| Formula | System | Theory | Remark | ε(+1/-1) − E$_{VBM}$, a-In$_3$GaZn$_2$O$_8$ [eV] |
|---|---|---|---|---|
| interstitial Cl near the interface of amorphous HfO2 on amorphous In3GaZn2O8 | 0.3 Å into the amorphous In3GaZn2O8 from interface 2, bonded to 1 O + 1 Zn at charge +1, bonded to 2 Hf + 1 Zn at charge -1 | r2SCAN | one site in one model; the glass itself may hold the carrier; includes a wider rearrangement of the stack; the defect moves or rebonds away from this site; not converged with the cell's size; the same calculation in HSE06 missed its lab check | 0.54 |
| Al-site Zn near the a-Al$_2$O$_3$/a-In$_3$GaZn$_2$O$_8$ interface | 1.3 Å into the amorphous Al2O3 from interface 1, at a site bonded to 4 O | HISS | one site in one model; includes a wider rearrangement of the stack; involves a charge at which the stack's own anions bond to each other; the same calculation in HSE06 missed its lab check | 1.69 |